Computed values

compound	space group	functional	result
NaTlCaO3	P21/m	r2SCAN shifted to the HSE06 gap	long-wavelength limit of the optical refractive index n_∞ 2.07; ion-clamped dielectric constant 4.27; refractive index at 589 nm 2.18; long-wavelength birefringence 0.080; birefringence (λ = 589 nm) 0.092; direct absorption onset at α = 1 μm⁻¹ 2.69 eV
Tutton's salt Cs₂Fe(SO₄)₂·6H₂O	-	HSE	maximum absolute local magnetic moment on Fe (atomic-sphere integration) 3.50 Bohr magnetons
MnCo₃As₄	P2/m	r²SCAN	plasma frequency 4.40 eV; v_F,rms 5.25 ×10⁵ m/s; figure of merit ρ_0λ 14.3 ×10⁻¹⁶ Ω m²; plasma frequency along the direction where it is lowest 4.00 eV; largest principal plasma frequency 4.95 eV; ρ × λ (best axis) 11.0 ×10⁻¹⁶ Ω m²
Ca₄AgBi	C2/c	r²SCAN	plasma frequency 2.03 eV; v_F,rms 3.48 ×10⁵ m/s; figure of merit ρ_0λ 44.5 ×10⁻¹⁶ Ω m²; plasma frequency along the direction where it is lowest 1.62 eV; largest principal plasma frequency 2.50 eV; ρ × λ (best axis) 31.6 ×10⁻¹⁶ Ω m²